DFT results

r2SCAN predicts that amorphous InGaZnO4 containing an O_i defect (charge -1, with O bonded to Zn at 1.90 Å, Ga at 1.96 Å, In at 2.62 Å) (remark: a learned potential made the glass) has a Bader charge of that O of -0.95 e.

r2SCAN gives substitutional Na in Nb (columbium) (Im-3m) (remark: not checked against measurements) a solution energy (against bulk Na) of 2.99 eV.

LAK on r2SCAN geometries gives an O atom (bonded to 3 In; 2.94 Å from the defect) at an O vacancy holding two H (charge +2; as one H on metal and a hydroxyl; the missing O was bonded to 2 In and 2 Ga; nearest metals Ga at 1.7 Å, In at 2.3 Å, In at 2.4 Å, Ga at 2.6 Å and In at 3.5 Å) in amorphous oxide with a metal composition of In:Ga:Zn = 3:2:1 (remark: such values missed their lab check; a learned potential made the glass) a quadrupole coupling C_Q of ¹⁷O of 5.37 MHz.

rev-vdW-DF2 predicts that Ir(PF3) on IrSi(011) (axes b < a < c), Si termination, precovered with 16.5 Si per nm² (periodic surface cell of 1.57 square nanometres) (remark: the surface itself rearranges; the layer rearranges into a higher form than its reference, and a lower one may exist) has a net Bader charge on the adsorbate of -1.23 e, a work function change on adsorption of 0.09 eV and a highest harmonic wavenumber of the adsorbate of 830 cm-1.

HSE06 on r2SCAN geometries gives an O atom (bonded to 1 In and 2 Ga; 2.88 Å from the defect) at an O vacancy holding one H (charge +1; as H on metal; the missing O was bonded to 3 In and 1 Ga; nearest metals Ga at 1.8 Å, In at 2.2 Å, In at 2.3 Å, In at 2.8 Å and Ga at 3.4 Å) in amorphous In-Ga-O with In:Ga = 3:1 (remark: such values missed their lab check; a learned potential made the glass) a quadrupole coupling C_Q of ¹⁷O of 5.06 MHz.

HSE06 predicts that Al on the Si site paired with H in an interstitial position in zircon-type ZrSiO4 (minimum-energy configuration at every charge state) (remark: the pair may not be bound; not checked against measurements) has a change in formation energy at a hydrostatic volume change of -1.5% (charge -2, Fermi level at the valence band top) of 187 meV, a change in formation energy at a hydrostatic volume change of +1.5% (charge -2, Fermi level at the valence band top) of -192 meV, a change in formation energy at -2% biaxial strain in the (001) plane (charge -2, Fermi level at the valence band top) of 64 meV, a change in formation energy at +2% biaxial strain in the (001) plane (charge -2, Fermi level at the valence band top) of -71 meV, a change in formation energy at -1% strain under uniaxial stress along [100] in the most favourable orientation (charge -2, Fermi level at the valence band top) of 2 meV and a change in formation energy at +1% strain under uniaxial stress along [100] in the most favourable orientation (charge -2, Fermi level at the valence band top) of -28 meV.

r2SCAN+rVV10 predicts that a single tungsten atom on the (110) face of rhodium (remark: this method missed its lab check on metal adatoms; the adatom is metastable, as it's lower once it enters or rearranges the surface; the slab's magnetism may be an artefact) has an adsorption energy from the free atom (negative if bound) of -7.265 eV.

ωB97M-V/SMD//B3LYP-D4 with no outer waters predicts that the water-solvated [Mg(H3SiO4)(OH)(H2O)4] complex (octahedral, singlet, ligand bound by 1 O, protonated at O ×3; ligand, in any protonation state: silicate) has a HOMO energy of -10.047 eV, a LUMO energy (may be a diffuse state) of 0.470 eV, a continuum solvation energy of -237.3 kJ/mol and a dipole moment of 17.40 D.